Relaxed structures from a DFT study of SiH2Cl adsorbed on Si-terminated Mo3Si(110) precovered with 14.8 F per nm²

They can include metastable forms and reference structures, such as a clean host or a free molecule. Learned potentials proposed many of the starting structures, and made any amorphous part.

A slab (ClF20H2Mo48Si25), relaxed in rev-vdW-DF2 with the first 32 atoms held:
96
Lattice="11.9807 0 0 -3.9936 11.2955 0 0 0 22.5" pbc="T T F"
Si 5.99 0 6
Si 9.984 1.412 6
Si 1.997 2.824 6
Si 5.99 4.236 6
Si -1.997 5.648 6
Si 1.997 7.06 6
Si 5.99 8.472 6
Si -1.997 9.884 6
Mo 0.499 0.706 6.865
Mo 3.494 0.706 6.865
Mo -0.499 3.53 6.865
Mo 8.486 3.53 6.865
Mo 4.493 6.354 6.865
Mo 7.488 6.354 6.865
Mo 0.499 9.178 6.865
Mo 3.494 9.178 6.865
Mo 7.987 0.706 7.729
Mo 5.99 2.118 7.729
Mo 3.994 3.53 7.729
Mo 1.997 4.942 7.729
Mo 0 6.354 7.729
Mo -1.997 7.766 7.729
Mo 7.987 9.178 7.729
Mo 5.99 10.589 7.729
Mo 1.498 2.118 8.594
Mo 10.483 2.118 8.594
Mo 6.489 4.942 8.594
Mo 9.485 4.942 8.594
Mo 2.496 7.766 8.594
Mo 5.491 7.766 8.594
Mo -1.498 10.589 8.594
Mo 1.498 10.589 8.594
Si 4.017 1.425 9.405
Si 7.974 2.796 9.402
Si 0.02 4.248 9.424
Si 3.983 5.648 9.424
Si 7.977 7.078 9.429
Si 4.009 9.913 9.4
Si 7.987 11.281 9.42
Si -0.025 8.494 9.476
Mo -1.438 6.389 10.291
Mo 9.443 0.642 10.405
Mo 6.53 0.783 10.409
Mo 5.45 3.504 10.398
Mo 2.551 3.609 10.376
Mo 1.472 6.33 10.389
Mo -2.544 9.052 10.366
Mo 6.571 9.267 10.4
Mo 2.026 0.692 11.015
Mo 8.016 4.967 11.04
Mo 4.063 7.815 11.03
Mo 0.047 2.116 11.136
Mo 9.992 3.497 11.065
Mo 6.007 6.333 11.112
Mo 2.03 9.14 11.066
Mo 0.098 10.599 11.201
Mo 4.274 2.037 11.942
Mo 7.638 2.356 11.964
Mo 0.345 4.854 11.969
Mo 3.551 5.139 11.989
Mo 4.211 10.446 11.97
Mo 7.634 10.787 11.99
Mo 8.472 7.54 12.218
Mo -0.526 7.714 12.236
Si -1.825 9.846 12.627
Si 9.93 5.467 12.758
Si 10.261 1.901 13.2
Si 1.36 2.542 13.266
Si 6.34 4.971 13.291
Si 5.269 8.169 13.258
Si 1.173 11.049 13.406
F 3 2.986 13.53
F 6.904 8.452 13.622
F 10.643 0.296 13.722
F 6.769 3.384 13.724
F 2.481 5.982 13.716
F 2.825 11.114 13.68
F 8.653 1.663 13.774
F -2.987 10.321 13.773
F 4.948 1.374 13.918
F 4.775 4.748 13.871
Si 1.323 7.242 13.863
F 4.89 9.717 13.897
F 0.859 4.003 13.985
F 2.402 8.465 13.952
H 8.827 7.532 14.069
F 9.571 4.861 14.228
F 1.305 1.555 14.526
F 10.764 2.587 14.556
F 6.994 5.703 14.557
F 4.852 7.354 14.57
Si -1.607 7.699 14.55
F 0.692 10.368 14.769
H -1.541 6.491 15.397
F 1.027 6.963 15.419
Cl -1.767 9.148 16.026

A slab (ClF20H2Mo48Si25), relaxed in rev-vdW-DF2 with the first 32 atoms held:
96
Lattice="11.9807 0 0 -3.9936 11.2955 0 0 0 22.5" pbc="T T F"
Si 5.99 0 6
Si 9.984 1.412 6
Si 1.997 2.824 6
Si 5.99 4.236 6
Si -1.997 5.648 6
Si 1.997 7.06 6
Si 5.99 8.472 6
Si -1.997 9.884 6
Mo 0.499 0.706 6.865
Mo 3.494 0.706 6.865
Mo -0.499 3.53 6.865
Mo 8.486 3.53 6.865
Mo 4.493 6.354 6.865
Mo 7.488 6.354 6.865
Mo 0.499 9.178 6.865
Mo 3.494 9.178 6.865
Mo 7.987 0.706 7.729
Mo 5.99 2.118 7.729
Mo 3.994 3.53 7.729
Mo 1.997 4.942 7.729
Mo 0 6.354 7.729
Mo -1.997 7.766 7.729
Mo 7.987 9.178 7.729
Mo 5.99 10.589 7.729
Mo 1.498 2.118 8.594
Mo 10.483 2.118 8.594
Mo 6.489 4.942 8.594
Mo 9.485 4.942 8.594
Mo 2.496 7.766 8.594
Mo 5.491 7.766 8.594
Mo -1.498 10.589 8.594
Mo 1.498 10.589 8.594
Si 0.015 0.002 9.447
Si 3.998 1.437 9.408
Si 7.997 2.806 9.429
Si 0.005 4.234 9.442
Si 3.986 5.634 9.418
Si 7.987 7.066 9.435
Si 0.008 8.457 9.403
Si 3.989 9.903 9.406
Mo -2.547 9.134 10.319
Mo 6.542 9.238 10.296
Mo 9.459 0.653 10.394
Mo 6.523 0.779 10.365
Mo 5.442 3.483 10.395
Mo 2.516 3.579 10.398
Mo 1.458 6.284 10.382
Mo -1.457 6.434 10.39
Mo 7.97 4.949 11.024
Mo -0.015 10.6 11.04
Mo 1.97 0.735 11.143
Mo -0.067 2.095 11.115
Mo 9.97 3.605 11.134
Mo 4.011 7.766 11.059
Mo 6.026 6.341 11.175
Mo 2.001 9.188 11.171
Mo 4.45 1.882 11.959
Mo 7.514 2.265 11.985
Mo 0.481 4.773 12.011
Mo 3.538 5.173 11.959
Mo -0.434 7.996 11.958
Mo 4.44 10.374 11.95
Mo 7.533 10.508 12.086
Mo 8.434 7.919 12.179
Si 5.919 8.417 12.807
Si -1.886 9.989 12.789
Si 10.473 1.783 13.239
Si 2.043 7.654 13.213
Si 2 10.678 13.238
Si 1.889 1.97 13.349
Si 9.799 4.858 13.34
Si 6.077 5.066 13.353
F 5.886 1.091 13.538
F 2.157 5.958 13.559
F 9.259 6.432 13.614
F 8.825 1.718 13.697
F 6.615 3.504 13.694
F 1.487 3.571 13.689
F 10.745 0.236 13.903
F 3.501 2.189 13.908
F 4.486 4.747 13.9
F -0.631 5.194 13.919
F 0.454 7.646 13.915
F 3.578 10.685 13.944
F -1.434 10.441 14.29
F 5.477 8.293 14.369
F 10.988 2.585 14.534
F 2.838 8.075 14.535
F 1.183 10.278 14.55
F 9.079 4.277 14.643
F 1.293 1.325 14.682
F 6.62 5.743 14.694
Si 8.49 8.774 14.908
H 7.496 7.721 15.178
H 8.081 10.126 15.355
Cl -1.849 8.144 15.987

A slab (ClF20H2Mo48Si25), relaxed in rev-vdW-DF2 with the first 32 atoms held:
96
Lattice="11.9807 0 0 -3.9936 11.2955 0 0 0 22.5" pbc="T T F"
Si 5.99 0 6
Si 9.984 1.412 6
Si 1.997 2.824 6
Si 5.99 4.236 6
Si -1.997 5.648 6
Si 1.997 7.06 6
Si 5.99 8.472 6
Si -1.997 9.884 6
Mo 0.499 0.706 6.865
Mo 3.494 0.706 6.865
Mo -0.499 3.53 6.865
Mo 8.486 3.53 6.865
Mo 4.493 6.354 6.865
Mo 7.488 6.354 6.865
Mo 0.499 9.178 6.865
Mo 3.494 9.178 6.865
Mo 7.987 0.706 7.729
Mo 5.99 2.118 7.729
Mo 3.994 3.53 7.729
Mo 1.997 4.942 7.729
Mo 0 6.354 7.729
Mo -1.997 7.766 7.729
Mo 7.987 9.178 7.729
Mo 5.99 10.589 7.729
Mo 1.498 2.118 8.594
Mo 10.483 2.118 8.594
Mo 6.489 4.942 8.594
Mo 9.485 4.942 8.594
Mo 2.496 7.766 8.594
Mo 5.491 7.766 8.594
Mo -1.498 10.589 8.594
Mo 1.498 10.589 8.594
Si 4.014 1.434 9.449
Si 7.97 2.809 9.401
Si 0.005 4.242 9.414
Si 7.992 7.082 9.407
Si 0.008 8.463 9.426
Si 3.998 9.915 9.405
Si 7.974 11.277 9.404
Si 4.013 5.623 9.452
Mo 2.518 3.627 10.335
Mo 9.448 0.636 10.373
Mo 6.531 0.776 10.39
Mo 5.409 3.479 10.445
Mo 1.459 6.303 10.359
Mo -1.46 6.432 10.371
Mo -2.525 9.124 10.394
Mo 6.543 9.231 10.384
Mo 1.998 0.735 11.049
Mo 7.956 4.966 11.027
Mo 3.991 7.779 11.028
Mo -0.043 2.112 11.102
Mo 9.97 3.577 11.089
Mo 1.992 9.21 11.118
Mo -0.064 10.578 11.1
Mo 5.972 6.412 11.167
Mo 7.678 2.27 11.936
Mo 0.438 4.785 11.963
Mo 8.433 7.53 11.967
Mo -0.38 7.885 11.997
Mo 4.431 10.354 11.963
Mo 7.669 10.736 11.955
Mo 4.287 2.058 12.193
Mo 3.496 5.047 12.163
Si 1.88 2.703 12.758
Si 6.168 4.337 12.842
Si 2.246 7.216 12.868
Si 10.537 1.752 13.241
Si -1.467 10.337 13.236
Si 9.851 4.911 13.26
Si 1.837 10.449 13.317
Si 5.882 7.673 13.419
F 8.887 1.423 13.566
F -2.312 6.583 13.581
F 5.55 9.337 13.588
F -3.098 10.057 13.648
F 5.408 0.756 13.691
F 6.872 2.902 13.734
F 0.704 6.987 13.668
F 10.922 0.204 13.863
F 7.495 7.87 13.931
F -1.105 8.804 13.877
F 3.409 10.674 13.913
F -0.585 4.913 13.961
F 1.365 2.53 14.298
F 6.327 5.106 14.267
F 2.867 7.787 14.259
F 8.984 4.432 14.515
F -1.144 11.234 14.528
F 10.801 2.511 14.621
F 1.202 9.798 14.634
Si 4.086 2.91 14.712
Cl 3.272 4.925 14.755
F 5.274 7.277 14.833
H 5.369 3.153 15.419
H 3.245 2.105 15.628

A slab (ClF20H2Mo48Si25), relaxed in rev-vdW-DF2 with the first 32 atoms held:
96
Lattice="11.9807 0 0 -3.9936 11.2955 0 0 0 22.5" pbc="T T F"
Si 5.99 0 6
Si 9.984 1.412 6
Si 1.997 2.824 6
Si 5.99 4.236 6
Si -1.997 5.648 6
Si 1.997 7.06 6
Si 5.99 8.472 6
Si -1.997 9.884 6
Mo 0.499 0.706 6.865
Mo 3.494 0.706 6.865
Mo -0.499 3.53 6.865
Mo 8.486 3.53 6.865
Mo 4.493 6.354 6.865
Mo 7.488 6.354 6.865
Mo 0.499 9.178 6.865
Mo 3.494 9.178 6.865
Mo 7.987 0.706 7.729
Mo 5.99 2.118 7.729
Mo 3.994 3.53 7.729
Mo 1.997 4.942 7.729
Mo 0 6.354 7.729
Mo -1.997 7.766 7.729
Mo 7.987 9.178 7.729
Mo 5.99 10.589 7.729
Mo 1.498 2.118 8.594
Mo 10.483 2.118 8.594
Mo 6.489 4.942 8.594
Mo 9.485 4.942 8.594
Mo 2.496 7.766 8.594
Mo 5.491 7.766 8.594
Mo -1.498 10.589 8.594
Mo 1.498 10.589 8.594
Si 11.961 0.004 9.419
Si 4.002 1.418 9.422
Si 7.981 2.811 9.403
Si -0.003 4.25 9.421
Si 3.971 5.636 9.416
Si -0.01 8.462 9.425
Si 4.021 9.873 9.434
Si 8.002 7.03 9.46
Mo -2.532 9.096 10.314
Mo 6.494 0.749 10.386
Mo 9.409 0.657 10.382
Mo 5.486 3.473 10.357
Mo 2.543 3.566 10.372
Mo 1.458 6.262 10.404
Mo -1.421 6.449 10.384
Mo 6.553 9.219 10.398
Mo 2.014 0.691 11.024
Mo 1.996 9.161 11.037
Mo 9.979 3.519 11.053
Mo 5.967 6.315 11.06
Mo 0.014 10.555 11.143
Mo 0.01 2.134 11.171
Mo 7.937 4.928 11.188
Mo 3.953 7.733 11.152
Mo 7.617 2.253 11.945
Mo 4.375 2.059 12.003
Mo 0.41 4.75 11.993
Mo 3.778 4.929 11.999
Mo 4.295 10.496 12.015
Mo 7.634 10.758 11.958
Mo 8.593 7.732 12.213
Mo -0.447 7.982 12.204
Si 9.886 5.626 12.646
Si 5.914 8.435 12.715
Si -2.036 10.021 12.751
Si 10.232 1.643 13.06
Si 2.788 7.329 13.325
Si 1.163 2.305 13.432
F 4.377 3.604 13.431
Si 1.171 10.797 13.371
F 8.634 1.006 13.531
F 2.731 1.839 13.645
Si 7.228 4.65 13.594
F 1.131 7.018 13.594
F 2.821 10.672 13.676
F 1.376 3.951 13.816
F -0.961 5.128 13.799
F 5.224 9.522 13.83
F 10.872 0.237 13.861
F 5.109 1.082 13.92
F 6.964 3.014 13.94
F 6.904 7.788 13.911
F 3.232 5.832 13.958
H -0.694 8.264 14.091
F 10.22 2.631 14.334
F 5.973 5.355 14.3
F -1.868 10.617 14.269
Si -2.129 7.767 14.528
F 3.039 8.193 14.647
F 8.364 4.902 14.72
F 0.704 10.019 14.691
F 0.65 1.816 14.86
H -2.844 8.823 15.283
Cl -1.537 6.579 16.117

A slab (F20Mo48Si24), relaxed in rev-vdW-DF2 with the first 32 atoms held:
92
Lattice="11.9807 0 0 -3.9936 11.2955 0 0 0 22.5" pbc="T T F"
Si 5.99 0 6
Si 9.984 1.412 6
Si 1.997 2.824 6
Si 5.99 4.236 6
Si -1.997 5.648 6
Si 1.997 7.06 6
Si 5.99 8.472 6
Si -1.997 9.884 6
Mo 0.499 0.706 6.865
Mo 3.494 0.706 6.865
Mo -0.499 3.53 6.865
Mo 8.486 3.53 6.865
Mo 4.493 6.354 6.865
Mo 7.488 6.354 6.865
Mo 0.499 9.178 6.865
Mo 3.494 9.178 6.865
Mo 7.987 0.706 7.729
Mo 5.99 2.118 7.729
Mo 3.994 3.53 7.729
Mo 1.997 4.942 7.729
Mo 0 6.354 7.729
Mo -1.997 7.766 7.729
Mo 7.987 9.178 7.729
Mo 5.99 10.589 7.729
Mo 1.498 2.118 8.594
Mo 10.483 2.118 8.594
Mo 6.489 4.942 8.594
Mo 9.485 4.942 8.594
Mo 2.496 7.766 8.594
Mo 5.491 7.766 8.594
Mo -1.498 10.589 8.594
Mo 1.498 10.589 8.594
Si 11.964 0.004 9.41
Si 4.004 1.42 9.425
Si 7.976 2.816 9.422
Si 0.026 4.232 9.439
Si 4.005 5.619 9.424
Si 7.982 7.047 9.448
Si 0.001 8.477 9.44
Si 4.001 9.911 9.402
Mo -1.462 6.397 10.282
Mo -2.531 9.112 10.27
Mo 9.437 0.664 10.383
Mo 6.524 0.77 10.396
Mo 5.444 3.48 10.405
Mo 2.54 3.578 10.389
Mo 1.477 6.302 10.391
Mo 6.538 9.243 10.394
Mo 3.985 7.792 10.99
Mo 2.026 9.147 11.04
Mo 2.006 0.659 11.066
Mo 9.989 3.565 11.085
Mo 5.989 6.435 11.118
Mo -0.009 2.112 11.181
Mo 7.956 4.95 11.167
Mo 0.04 10.562 11.17
Mo 4.276 1.992 11.969
Mo 7.685 2.24 11.967
Mo 0.312 4.889 11.999
Mo 3.579 5.075 11.976
Mo -0.496 7.719 12.041
Mo 8.54 7.731 12.018
Mo 4.342 10.472 11.957
Mo 7.683 10.7 11.963
Si -1.957 9.832 12.8
Si 9.924 5.671 12.852
Si 10.486 1.623 13.207
Si 1.387 2.5 13.266
Si 6.698 4.587 13.336
Si 5.77 7.8 13.306
Si 1.185 10.877 13.395
F 8.847 1.126 13.546
F 3.021 2.962 13.571
F 5.046 4.507 13.678
Si 1.419 7.119 13.686
F 5.244 9.382 13.672
F 2.844 10.905 13.682
F 2.569 5.852 13.782
F 2.554 8.294 13.774
F 11.01 0.127 13.915
F 4.938 1.186 13.924
F 6.974 2.986 13.898
F 7.311 8.041 13.941
F 0.835 3.956 13.96
F 9.857 5.312 14.428
F -1.909 10.117 14.394
F 1.29 1.545 14.546
F 10.574 2.538 14.517
F 5.049 7.11 14.557
F 7.162 5.346 14.66
F 0.743 10.117 14.726
F 0.845 7.026 15.172
